First-principles data

CdCo₃V₄O₁₂ [Im-3, #204] by DFT (r2SCAN) (remark: doubtful: the cells may be in different spin or electronic states, so their differences needn't come from the stated change) -> density of states within about 0.4 eV of the Fermi level 0.520 states/eV per atom, spin polarisation near the Fermi level 69.43 %
Co₆Ga₅Ge [Cmmm, #65], spins alternating (001) planes by OFR2 -> density of states within about 0.4 eV of the Fermi level 0.470 states/eV per atom, largest spin moment on one atom 0.608 μB
Ti₅Mo₆Cu [Immm, #71] by BEEF-vdW -> density of states within about 0.4 eV of the Fermi level 1.260 states/eV per atom
PbSnCuSe3 [P21/m] by DFT (LDA) -> density of states within about 0.4 eV of the Fermi level 0.406 states/eV per atom
CuV₃O₈ [C2/m, #12], +1% biaxial strain in the (010) plane, other dimensions held by DFT (r2SCAN) (remark: doubtful) -> density of states within about 0.4 eV of the Fermi level 0.234 states/eV per atom, energy relative to the unstrained cell 15.84 meV/atom
MnNiZn₆ [I4/mmm, #139], at 3 GPa by DFT (r2SCAN) -> density of states within about 0.4 eV of the Fermi level 0.328 states/eV per atom, largest spin moment on one atom 3.304 μB
Y₂Hf₃ZrRh₆ [I4mm, #107] by DFT (r2SCAN) -> density of states within about 0.4 eV of the Fermi level 0.694 states/eV per atom
Ta₄CoCu₃Al₄ [Amm2, #38], at 15 GPa by DFT (PBEsol) -> density of states within about 0.4 eV of the Fermi level 0.697 states/eV per atom